Simulation summary

compound	symmetry	functional	formation energy [eV/atom]	expt.
trisodium borate	P6$_{3}$/m	GGA-PBE	-1.93	-
MgBe$_{2}$O$_{3}$	Pca2$_{1}$	r²SCAN	-2.91	-
RaSnCl6	R-3	r2SCAN+rVV10	-1.90	-
HoMn3N3	Cm	r²SCAN	-0.87	-
rucklidgeite (PbBi$_{2}$Te$_{4}$)	-	GGA-PBE	-0.29	formation enthalpy = -150 kJ/mol
HfPt$_{5}$P	P4/mmm	r²SCAN	-0.86	-
Ho$_{4}$MgS$_{7}$	Cm	HSE06	-2.17	-
K$_{2}$NaAlP$_{2}$	Ibam	r2SCAN+rVV10	-0.71	-
La$_{2}$AuRuO$_{6}$	Pnnm	r²SCAN	-2.22	-
CsBiTe$_{4}$	P4/nbm	r2SCAN+rVV10	-0.45	-
KBa$_{2}$Nb$_{3}$O$_{10}$	Amm2	r²SCAN	-3.04	-
La$_{3}$MgN	Pm-3m	r²SCAN	-0.71	-
CsPbBiF$_{6}$	Ima2	r²SCAN	-2.61	-
YUO$_{4}$	I4$_{1}$/amd	r2SCAN+U	-3.76	-
CrB$_{3}$Se$_{6}$	P6$_{3}$/m	r²SCAN	-0.31	-
Ni$_{4}$TeSe$_{3}$	Pmm2	r²SCAN	-0.27	-